Simulation summary

| formula | space group | case | method | remark | result |
|---|---|---|---|---|---|
| triclinic Zn4Cu7Ni | P-1, triclinic | point defect V_{Cu}^{×} (next to 6 Cu and 6 Zn), 24-atom supercell, elemental reference states | DFT (LDA) | doubtful: it includes the strain energy of another functional's geometry | energy of formation 0.97 eV |
| Sc3GaCN | P-3m1 | Zn substituting for Ga, 1 in 6 | HSEsol | - | density of electronic states g(E) within roughly 0.4 eV on either side of the Fermi level 0.402 states/eV per atom |
| Mg2TiSn | P4/mmm | neutral Sn vacancy, 32-atom cell | DFT (r2SCAN) | - | density of electronic states g(E) within roughly 0.4 eV on either side of the Fermi level 0.615 states/eV per atom |
| AlB2N2P | I-4m2 | (100) surface, 4.5 Å film | DFT (LDA) | doubtful: it includes the strain energy of another functional's geometry | E_surf 2.06 J/m² |
| tetragonal RhTa2Zr2 | I4/mmm, tetragonal | (110) surface, 4.7 Å thick film | DFT (r2SCAN) | - | E_surf 2.05 J/m² |
| orthorhombic Pt4MoNb | Pmmm, orthorhombic | (110) surface, 6.8 Å thick film | DFT-PBEsol | - | work function φ 5.05 eV |
| monoclinic W2GaCuO8 | C2/c, monoclinic | point defect F_{O} (next to 1 Cu and 2 W), 1 in every 32 substituted | DFT-PBEsol | doubtful: the moment doesn't fit the electron count, so bands are partly filled on this k-mesh | total spin magnetic moment of the cell 0.633 μB; maximum local spin moment 0.089 μB |
| rock-salt MgSe | Fm-3m | Bi substituting for Se, 1 in 27 | hybrid DFT (HSE06) | doubtful: it includes the strain energy of another functional's geometry | substitution energy 4.10 eV |
| monoclinic Y2AsTe | C2/m, monoclinic | - | DFT (r2SCAN) | - | lattice parameter along the a axis 7.274 Å; lattice parameter b 4.199 Å; lattice constant c 7.474 Å; D_calc 5.850 g/cc; average distance from each atom to its closest neighbor 2.937 Å; average distance d_avg from Y to the 6 nearest atoms 3.006 Å |
| hexagonal In2FeTi6 | P-62m, hexagonal | point defect Zr_{Ti} (13-fold site), 1 in every 18 substituted | DFT (r2SCAN) | - | substitution energy -0.01 eV |
| monoclinic Ni3PdCo2 | C2/m, monoclinic | (010) surface, 11.4 Å thick film | EAM (force field) | - | E_surf 2.07 J/m² |
| monoclinic SnIn5Ag2 | Cm, monoclinic | - | MACE-MPA-0 (machine-learned potential) | without LO-TO splitting | highest-frequency Γ mode without LO–TO splitting 119 cm^-1 |